Simulation summary

Task: estimate the r2SCAN+rVV10//rev-vdW-DF2 result for the reaction AlH3(N(CH3)3)* → AlH2(N(CH3)3)* + H* on Al-terminated D023-ZrAl3(110) (remark: this method puts whole depositions too far uphill).
Answer: surface reaction energy ΔE, each adsorbate in its own cell -0.12 eV

Task: estimate the optB88-vdW//rev-vdW-DF2 result for P(CH$_{3}$)$_{2}$* → PCH$_{3}$* + CH$_{3}$* on the Al/Cu-terminated η2-CuAl(001) surface, indexed with b < c < a (remark: not checked against measurements).
Answer: surface reaction energy ΔE, each adsorbate in its own cell -0.16 eV

Q: What does optB88-vdW//rev-vdW-DF2 give for the elementary step CHCO* + * → CH* + CO* on Ir(100) (remark: not checked against measurements)?
A: The surface reaction energy ΔE, each adsorbate in its own cell is -1.27 eV.

Q: What does optB88-vdW//rev-vdW-DF2 give for the reaction Rh(acac)(cod)* + O* → Rh(cyclo[CCH2CH2CHCHCH2CH2CH])(acac)* + OH* on Rh(100) (acac: acetylacetonate, cod: 1,5-cyclooctadiene) (remark: this method puts whole depositions too far uphill)?
A: The surface reaction energy ΔE, each adsorbate in its own cell is -0.62 eV.

Q: What does r2SCAN+rVV10 give for the etch step *TiI + *I → TiI2(g) (the Ti is an adatom, and takes I from the terrace) on Ti(0001) at a terrace loading of 3.4 I/nm² (surface unit cell of 1.19 nm²) (remark: not checked against measurements; r2SCAN+rVV10's magnetism here may be an artefact)?
A: The ΔE$_{reaction}$ (product adsorbed, most stable form found) is -0.11 eV.

Q: What does RPBE//r2SCAN+rVV10 give for the etch step (*Ge)(*GeH)GeF2 → the surface without it + GeF2(g) (GeF2 leaving; once the site has reacted with 1 HF) on H/Ge(110) at a coverage of one H on every top-layer Ge atom (1.36 nm² supercell) (remark: not checked against measurements)?
A: The ΔE$_{rxn}$ to the adsorbed (pre-desorption) products is 0.11 eV.

Q: What does r2SCAN+rVV10//rev-vdW-DF2 give for the reaction Si2H6* + F* → SiH3SiH2* + HF* on Si-terminated HfSi(210) (axes b < c < a) (remark: not checked against measurements; an adsorbate has partly split)?
A: The surface reaction energy ΔE, each adsorbate in its own cell is 1.09 eV.

Task: estimate the optB88-vdW//rev-vdW-DF2 result for the reaction CH3OH* → CH3* + OH* on Ru(10-15) precovered with 1.8 acac per nm² (1.69 nm² cell, acac: acetylacetonate) (remark: not checked against measurements).
Answer: surface reaction energy ΔE, each adsorbate in its own cell -0.98 eV